Simulation summary

DFT (r2SCAN) run on Ru-substituting Sn at the [001] symmetric tilt Σ5 (310) grain boundary in CsCl-type RuAl, Ru-site substitution, d = 1.2 Å from the GB plane, GB area per solute 0.84 nm² (remark: not checked against measurements) finished: segregation energy E_seg (zero: solute substituting in bulk RuAl, negative: bound) = 0.63 eV
DFT (r2SCAN) run on S substituting for Ru at the metastable form of the coincidence interface of RuAl(110) with O-terminated α-quartz SiO2(0001), most open Ru site substituted (one solute per 1.26 nm²), 10:6 commensurate cells, misorientation 0°, SiO₂ strains 1.1% and -1% (remark: not checked against measurements; an idealized interface, with no sites tried inside the SiO2; the partner has distorted; the clean interface may be only metastable; a lower, rearranged form isn't counted; the host has moments that may be an artifact; the interface was relaxed in a higher electronic state) finished: segregation energy E_seg (zero: solute substituting in bulk RuAl, negative: bound) = -4.26 eV